DFT results

reaction SnCl₄(PH₃)(g) + e⁻ → SnCl₄(g) + PH₃⁺(g) + 2e⁻ by PBE0-D3(BJ)//ωB97X-D3(BJ) (remark: not checked against measurements) -> thermodynamic energy threshold E_thr at 0 K 9.88 eV
H/Si(111) at a coverage of one H on every top-layer Si atom, etch step (*Si)3SiBr + Br2(g) → (*Si)2SiBr2 + *SiBr (Br2 breaking the Si-Si back bond), cell area 1.15 nm² by transition-state theory on RPBE//r2SCAN+rVV10 (remark: r2SCAN+rVV10 missed its lab check on barriers; a lower path may exist) -> common logarithm of the rate in s⁻¹ per empty site for crossing the barrier from the gas at 1 Torr and 25 °C -30.5, common logarithm of the rate in s⁻¹ per empty site for crossing the barrier from the gas at 1 Torr and 250 °C -16.6, common logarithm of the rate in s⁻¹ per empty site for crossing the barrier from the gas at 1 Torr and 600 °C -9.1
Al on Hf's site in a stack of monoclinic HfO₂(010) between TiN(001) electrodes, in the m-HfO₂ dielectric, 5.7 Å from the terminating plane of the electrode at interface 1, first shell of 6 O, density per area 9.4×10¹³ cm⁻² by HSE06 (remark: one site in one model; includes another atom's leaving its site) -> Bader electron transfer from the defect to the electrode -0.52, shortest interatomic distance from the Al atom to a bonded neighbor, O 1.82 Å, q_B(Al), the net Bader charge 2.58 e
gas-phase reaction CoCp2 → CoCp + Cp by r2SCAN-D4//PBE0-D3(BJ) (remark: not checked against measurements; a ground state's spin is unsure) -> ΔH_diss(298 K) of the bond 388.4 kJ mol⁻¹